DFT results

formula, space group, method, result
SrZr(PO4)2, P-3m1, DFT-r2SCAN, E_form -3.04 eV/atom
AgTi3S6, "R-3, no. 148", DFT-r2SCAN, spectral width of the hyperbolic regime 0.09 eV; interband ε2 averaged over 800–2500 nm 6.0